orthorhombic Sc5Ge4 (space group Pnma) was studied in DFT (PBEsol), where its computed E_gap equals 0.0 eV.
Within r2SCAN meta-GGA, Ti3C2 MXene (space group P6_3/mmc) is found to have a computed E_gap of 0.0 eV.
rhombohedral HgGa4As4Se (space group R3m) was studied in HSE06 hybrid DFT, where its computed E_gap equals 1.0 eV.
Within HSE06 hybrid DFT, trigonal Ba3Bi2TeO9 (space group P-3c1) is found to have a computed E_gap of 3.1 eV.